DFT results

V_O with added H near the a-HfO2/a-In2O3 interface, within non-crystalline HfO2, 0.0 Å from interface no. 1 | TASK (remark: one site in one model; one charge is only metastable; the glass itself may hold the carrier; the passivant doesn't stay bonded at the defect; the defect moves or rebonds away from this site; its depth differs with its charge; the same calculation in HSE06 missed its lab check) | transition level above valence band of amorphous In2O3 (+3/+1): 2.30 eV